{"formula": "H_i near the a-Al2O3/a-SiO2 interface", "case": "on the a-Al2O3 side, 2.6 Å from interface 1, bonds: 1 O at charge +1, 2 Al at charge -1", "xc": "HISS", "remark": "one site in one model; shallow levels aren't counted; its depth differs with its charge", "stable charge state q at E_F = E_V (amorphous Al2O3) [e]": 1, "stable charge state at the CBM of amorphous Al2O3 [e]": -1}